Calculated properties

amorphous SiO2 with 4.1 OH per nm², surface O atom (bonded to Si; accepting an H bond from N, accepting an H bond from O; 0.1 Å below the adsorbate-free surface's top heavy atom) beside reacted HNEt2 (turned into C4H12N (with H from the slab, with no bond to the surface)), coverage 0.69 per nm² by HSE06 ΔSCF on r²SCAN+rVV10 geometries (remark: its lab check passed, but had no case like this; one small patch, and a learned potential made the glass; the surface is metastable, as it has a lower form; other products may be lower) => O 1s XPS binding energy referred to the vacuum level of the surface before adsorption and calibrated to a single measured peak 536.11 eV, O 1s binding energy shift relative to the substrate peak -2.06 eV
bare (0001) surface of α-Al<sub>2</sub>O<sub>3</sub>, surface O atom (bonded to 5 Al; 2.2 Å below the adsorbate-free surface's top heavy atom; one of 2 alike) beside the adsorbed product of the step HfCl4 → HfCl3* + Cl*, coverage 0.73 per nm² by PBEsol ΔSCF on r²SCAN+rVV10 geometries (remark: its lab check passed, but had no case like this; the product may have lower forms) => O 1s XPS binding energy referred to the vacuum level of the surface before adsorption and calibrated to a single measured peak 536.01 eV, O 1s binding energy shift relative to the substrate peak 0.54 eV
hydroxylated (-111) surface of monoclinic HfO<sub>2</sub> with 2.3 terminal and 2.3 bridging OH groups per nm², surface O atom (bonded to Hf, and to Hf of the adsorbate; accepting an H bond from O; level with the adsorbate-free surface's top heavy atom) beside the adsorbed product of the step O-Hf(OMe)3* + H2O → O-Hf(OH)(OMe)2* + MeOH (earlier: Hf(OMe)4 monomer binds at O-H and loses OMe as MeOH), coverage 0.76 per nm² by PBEsol ΔSCF on r²SCAN+rVV10 geometries (remark: its lab check passed, but had no case like this; the product may have lower forms) => O 1s XPS binding energy referred to the vacuum level of the surface before adsorption and calibrated to a single measured peak 535.21 eV, O 1s binding energy shift relative to the substrate peak -0.14 eV
bare a-InGaZnO<sub>4</sub>, surface O atom (bonded to Zn and 2 In, and to Mg of the adsorbate; 1.8 Å below the adsorbate-free surface's top heavy atom) beside reacted MgCp2 (split into C5H5Mg (on O and Zn) and C5H5 (on In)), coverage 0.86 per nm² by r²SCAN ΔSCF on r²SCAN+rVV10 geometries (remark: its lab check passed, but had no case like this; one small patch, and a learned potential made the glass; other products may be lower) => O 1s XPS binding energy referred to the vacuum level of the surface before adsorption and calibrated to a single measured peak 535.84 eV, O 1s binding energy shift relative to the substrate peak -0.20 eV, O 1s CLS in the initial-state approximation, relative to the substrate peak 0.03 eV, ΔBE_final(O 1s) vs. substrate peak -0.23 eV